DFT results

[r2SCAN] Ti₈CoIr (#11), [001]–[100] shear strain: +0.75%: calculated electronic band gap = 0.00 eV
[PBEsol] Ba₄CaTe₅ (#166), ε_biax = +3% in the (0001) plane, all other strains zero: calculated electronic band gap = 1.43 eV
[WC] Cd₂BiPO₆ (#36): calculated electronic band gap = 2.56 eV
[HSE12s] CrS (#194) (remark: not the ground state): calculated electronic band gap = 0.00 eV
[BEEF-vdW] V₇AlN₂ (#225): calculated electronic band gap = 0.00 eV
[PBEsol+SOC] Pu₃Ge (#99): calculated electronic band gap = 0.00 eV
[r2SCAN] Ba₃CaO₄ (#65): calculated electronic band gap = 2.20 eV
[DD-r2SCANH] AgInSe₂ (#84), +1% strain along [100], no Poisson relaxation: calculated electronic band gap = 4.00 eV [lab value: unstrained AgInSe2 (I-42d): band gap = 1.18 eV]